When solid Fe(C9H11O)(C5H5) (C9H11O has SMILES CCCC([O-])=C1C=CC=C1) (molecular crystal, space group P212121, 4 formula units per primitive cell) is calculated with rev-vdW-DF2 (remark: this method missed its lab check on differences between like compounds), the ZPE(gas) − ZPE(crystal) is -3.4 kJ/mol. We ran rev-vdW-DF2 on solid Os(C8H10O)(acac)2 (C8H10O has SMILES C1=CC2CC=CC(C1)O2) (molecular crystal, space group P$\bar{1}$, Z = 2 in the primitive cell, hypothetical structure based on the Ru analogue) (remark: this method missed its lab check on differences between like compounds) and found that its ZPE(gas) − ZPE(crystal) is -5.6 kJ/mol.